With r²SCAN with HSE06 band edges, we obtain for a Sr-on-In antisite (Sr_{In}) in InO6Sr2Ta (P21/c, No. 14) (in the growth environment that most promotes this defect) (remark: further charges may be stable) a formation energy E_f of the defect with charge +1 for a Fermi level at the top of the valence band of 1.84 eV, a formation energy E_f of the defect with charge 0 for a Fermi level at the top of the valence band of 1.92 eV and a formation energy E_f of the defect with charge -1 for a Fermi level at the top of the valence band of 3.05 eV.